Formula & Symmetry & Case & Method & Remark & Result \\
\hline
HfSiO₄ & I4₁/amd & Ge_{Hf}, charge +1, spin 1/2, about C1 symmetry, nucleus: Si with 4 O at 1.57 to 1.67 Å, 1.67 Å from the atom with the most spin & hybrid DFT (HSE06) & the isotropic part lacks core polarization & smallest-magnitude principal value of the ²⁹Si hyperfine tensor 25.7 MHz; intermediate-magnitude principal value of the ²⁹Si hyperfine tensor 27.4 MHz; largest-magnitude principal component of A(²⁹Si) 28.3 MHz \\
the gas-phase ligand exchange RuOF4 + Al(CH3)2Cl → RuOClF3 + Al(CH3)2F & - & - & PBE0-D3(BJ)//ωB97X-D3(BJ) & not checked against measurements & TS enthalpy at 298 K relative to separated reactants (singlet pathway, step 1 of 2) -39.8 kJ/mol \\
H–Ge(100)(2×1) with one Ge–H bond per dimer atom & - & those unreacted Ge-H bonds that were held in place (7 per cell) around the step Ge-H* + SiMe3(NMe2) → Ge-SiMe3* + HNMe2, 1.3 nm² cell & finite-field PBEsol & not checked against measurements; the product may have lower forms; each bond is taken as a local mode & total stretching-mode intensity I_IR after the reaction step (surface-normal field) 146 km/mol \\
step N₂O* → NO* + N* on hfac-precovered Ir(111) (1.9 hfac/nm²) & - & 1.61 nm² cell, hfac: hexafluoroacetylacetonate & r2SCAN+rVV10//rev-vdW-DF2 & the same calculation in rev-vdW-DF2 missed its lab check on clean surfaces' barriers; the barrier may be far too high, as the top wasn't joined to the reactant; no saddle, as the path falls straight to the products & E_max(proposed path) − E(adsorbed reactant) 0.48 eV; ΔE from the separately adsorbed products to the top of the proposed path 1.70 eV; apparent barrier along the proposed path, referenced to the gas-phase reactant -0.25 eV \\
amorphous multicomponent oxide with In, Ga and Zn cations in a mole ratio of 1:3:6 & - & 42 Zn atoms, defect-free, quenched sample 6 & DFT (r2SCAN) & not checked against measurements; a learned potential made the glass & Zn 1s XPS binding energy shift from the all-Zn average (initial-state approximation, mean of the 37 sites coordinated to 4 O) -0.01 eV; Zn 1s XPS binding energy shift from the all-Zn average (initial-state approximation, mean of the 4 sites coordinated to 5 O) 0.00 eV \\
amorphous multicomponent oxide with In, Ga and Zn cations in a mole ratio of 2:1:3 & - & Ga atom (bonded to 4 O; 2.97 Å from the defect) at an O vacancy (charge +2; the missing O was bonded to 1 Ga and 3 Zn; nearest metals Zn at 2.3 Å, Zn at 2.4 Å, Zn at 2.6 Å, Ga at 3.0 Å and Zn at 3.4 Å) & HSE06 on r2SCAN geometries & such values missed their lab check; a learned potential made the glass & ⁷¹Ga quadrupolar coupling constant C_Q 15.7 MHz \\
4H-SiC & - & Al_{Si}-Al_{Si} pair, 4H polytype, charge -1, spin 1/2, on the hexagonal site of Si and the hexagonal site of Si, about Cs symmetry, nucleus: C with 3 Si at 1.85 to 1.87 Å and 1 Al at 2.01 Å, 3.14 Å from the atom with the most spin, mean of 2 alike & hybrid DFT (HSE06) & - & smallest-magnitude principal component of the carbon-13 HFC tensor 2.10 MHz; ¹³C hyperfine principal value A_2 (intermediate in magnitude) 2.19 MHz; ¹³C hyperfine principal value A_zz (largest in magnitude) 51.2 MHz; core polarisation term of the ¹³C isotropic HFCC -18.8 MHz \\
aqueous cleavage of the Si-O bond of Si(OH)3-OPO(OH)2 (a cluster model of phosphosilicate glass) by HF2⁻ with NH4⁺ & - & 3 further explicit waters, etchant at 1 mol/L, its parts already together, associative path & r2SCAN-D4/SMD//B3LYP-D4 & this method missed its lab check & complexation free energy at 25 °C (reactant complex minus separated reactants) -36.0 kJ/mol; ΔG‡(TS1) relative to separated reactants (Si–F formation + 2 H transfers, 25 °C) -3.3 kJ/mol; free energy of the adduct intermediate relative to the isolated reactants at 25 °C -39.2 kJ/mol; Gibbs free energy of TS2 (Si–O bond cleavage with H transfer) relative to the separated reactants at 25 °C -29.2 kJ/mol; Gibbs free energy of the product complex relative to the separated reactants at 25 °C -52.6 kJ/mol \\
ZrSiO4 & I41/amd & vacancy of O, charge +1, spin 1/2, about Cs symmetry, nucleus: Zr with 7 O at 2.03 to 2.27 Å, 3.78 Å from the atom with the most spin & PBEsol on HSE06 geometries & this charge is never the stable one; the isotropic part lacks core polarization & ⁹¹Zr anisotropic hyperfine coupling constant b (A∥ = a + 2b) -4.57 MHz \\
O₃ adsorbate on fluorinated anatase TiO₂(001), σ(terminal F) = 4.7 nm⁻² & - & coverage 0.78 per nm², intact & HSE06-D3//r2SCAN+rVV10 & not checked against measurements; the real surface's reconstruction is left out & E_ad (negative values indicate attraction to the surface) -0.28 eV \\
single Sb atom adsorbed on monolayer WSe₂ & - & - & rev-vdW-DF2 & the same calculation in r2SCAN+rVV10 missed its lab check on barriers & surface migration energy by the hopping mechanism, easiest direction 0.020 eV \\
C diffusion along the (21-31) twin boundary in hcp Ru & - & - & DFT (PBEsol) & the same calculation in r2SCAN missed its lab check & segregation energy, E_seg, with respect to the most stable bulk site in Ru (negative for attraction) -1.57 eV \\